We ran HSE06 ΔSCF on r2SCAN+rVV10 geometries on a surface Si atom (bonded to 3 Si, and to Cl of the adsorbate; 1.5 Å below the adsorbate-free surface's top heavy atom) beside reacted AlCl3 (split into AlCl2F (with F from the slab, on F) and Cl (on Si)) on F/Si(100)-(2×1) (1 ML, one F per dimer atom) (coverage 0.85 per nm²) (remark: its lab check passed, but had no case like this; other products may be lower) and found that its Si 2p3/2 core ionization energy (relative to the vacuum level of the surface with no adsorbate, calibrated using one experimental peak) is 106.63 eV and its XPS chemical shift of Si 2p3/2 from the substrate component is 0.91 eV.
When a surface Si atom (bonded to 3 N, and to O of the adsorbate; 1.4 Å below the adsorbate-free surface's top heavy atom) beside reacted CF3COOH (split into C2F3O2 (on Si) and H (on N)) on amorphous Si3N4 surface with 4.3 NH2 and 4.3 NH groups per nm² (coverage 0.86 per nm²) is calculated with HSE06 ΔSCF on r2SCAN+rVV10 geometries (remark: its lab check passed, but had no case like this; one small patch, and a learned potential made the glass; the surface is metastable, as it has a lower form; other products may be lower), the Si 2p3/2 core ionization energy (relative to the vacuum level of the surface with no adsorbate, calibrated using one experimental peak) is 106.41 eV and the XPS chemical shift of Si 2p3/2 from the substrate component is 1.14 eV.
When a surface Si atom (bonded to O and 2 C, and to F of the adsorbate; 1.5 Å below the adsorbate-free surface's top heavy atom) beside reacted XeF2 (split into Xe (with no bond to the surface), F (on Si) and CH3F (with CH3 from the slab, with no bond to the surface)) on α-cristobalite SiO2(101) with 2.4 OSiMe3 and 2.4 OH per nm² (coverage 0.61 per nm²) is calculated with r2SCAN ΔSCF on r2SCAN+rVV10 geometries (remark: its lab check passed, but had no case like this; one of several forms of this termination; other products may be lower), the Si 2p3/2 core ionization energy (relative to the vacuum level of the surface with no adsorbate, calibrated using one experimental peak) is 106.91 eV, the XPS chemical shift of Si 2p3/2 from the substrate component is -0.94 eV, the ΔBE_initial(Si 2p3/2) vs. substrate peak is -0.92 eV and the core-hole screening contribution to the Si 2p3/2 BE shift relative to the substrate signal is -0.02 eV.
We ran PBEsol ΔSCF on r2SCAN+rVV10 geometries on a Si atom (in C2H6ClSi; bonded to 2 C and Cl, and to Co of the surface) of reacted SiMe2Cl2 (split into C2H6ClSi (on Co) and Cl (on Co and Si)) on clean Si-Co-Si trilayer-terminated CoSi2(111) (coverage 0.91 per nm²) (remark: its lab check passed, but had no case like this; other products may be lower) and found that its Fermi-referenced Si 2p3/2 XPS binding energy calibrated to a single measured peak is 100.03 eV and its XPS chemical shift of Si 2p3/2 from the substrate component is 0.46 eV.